* Sc6As3P2Te (space group C2/m): r2SCAN unscreened plasma frequency 3.16 eV, vF,rms 6.46 ×10⁵ m/s, product of resistivity and mean free path 32.8 ×10⁻¹⁶ Ω m², lowest Drude plasma frequency 2.78 eV, largest intraband plasma frequency 3.49 eV, figure of merit ρλ along the optimal transport axis 27.6 ×10⁻¹⁶ Ω m²
* Pd5 Sb1 Sc6 (space group Cmmm): r2SCAN unscreened plasma frequency 3.45 eV, vF,rms 4.43 ×10⁵ m/s, product of resistivity and mean free path 19.7 ×10⁻¹⁶ Ω m², lowest Drude plasma frequency 2.90 eV, largest intraband plasma frequency 4.21 eV, figure of merit ρλ along the optimal transport axis 14.0 ×10⁻¹⁶ Ω m²